First-principles data

Crystal, Symmetry, Case, Method, Remark, Result
amorphous oxide with a metal composition of In:Ga:Zn = 10:1:1, -, "H atom (of a hydroxyl; nearest O at 0.983 and 1.96 Å; its O has In at 2.11 Å (which has 6 O), In at 2.14 Å (6 O)) at interstitial H (charge -1; as a hydroxyl; nearest metals In at 2.6 Å, Ga at 2.7 Å, In at 2.7 Å, In at 3.1 Å and Zn at 3.2 Å)", DFT-r2SCAN, "such values missed their lab check, which had only other elements; a learned potential made the glass; metals trap two of the electrons, and in HSE06 such forms are almost never as stable as charge +1; includes a lasting rearrangement of the glass", quadrupole coupling C_Q of ²H 0.242 MHz; field-gradient asymmetry η 0.07
sapphire (alumina), -, "interstitial H atom complexed with an O self-interstitial, charge +1, atom: O with 1 H at 1.05 Å, 4 Al at 1.91 to 2.29 Å and 1 O at 2.39 Å, 1.1 Å from the defect", HSE06 ΔSCF on r2SCAN geometries, such values missed their lab check, core-level O 1s binding-energy shift (relative to the perfect crystal) 1.91 eV
gaseous Se(OEt), -, name: ethoxoselenium, ωB97M-V//ωB97X-D3(BJ), -, Se 4p share of the orbital emptied by vertical ionization 92 %; O 2p share of the orbital emptied by vertical ionization 5 %; root-mean-square radius of the orbital emptied by vertical ionization 1.4 Å
an O vacancy in amorphous InGaZnO4 (cooled at 270 K/ps), -, -, HSE06 (relaxed in HSE06), "a learned potential made the glass; not checked against measurements; the RPA puts such levels lower in energy; some of its traps are shallow in r2SCAN, and may ionise in a larger cell", "standard deviation over sites of the transition level (+2/0, after any downhill hop at each charge) 0.36 eV"
gas-phase dissociative electron attachment e⁻ + MoCp(allyl) → MoCp + allyl⁻, -, -, B2GP-PLYP-D3(BJ)//ωB97X-D3(BJ), not checked against measurements; a ground state's spin is unsure, thermochemical threshold energy at 0 K 3.45 eV
LuTl₃, #221, r2SCAN structure, LAK, -, mean Fermi velocity 10.6 ×10⁵ m/s
bulk SnF₄ crystal, I4/mmm, etch reaction SnF4(s) + H2(g) → SnHF3(g) + HF(g), RPBE//r2SCAN+rVV10, only r2SCAN+rVV10 has a lab check's verdict, overall reaction energy per atom removed 0.34 eV
fluorinated monoclinic HfO₂(-111) with a surface F density of 18.3 × 10¹⁴ cm⁻², -, "surface Hf atom (bonded to 5 F and 2 O, and to N of the adsorbate; 1.0 Å below the adsorbate-free surface's top heavy atom) beside intact adsorbed Hf(NMe2)4, coverage 0.76 per nm²", PBEsol ΔSCF on r2SCAN+rVV10 geometries, "its lab check passed, but had no case like this; the surface is metastable, as it has a lower form; a bond of the surface opens; less sure, as electrons probably drifted into a level that the hole pulls down; less sure for a transition metal in a compound", core-level Hf 4f7/2 binding-energy shift (relative to the substrate's own line) 1.36 eV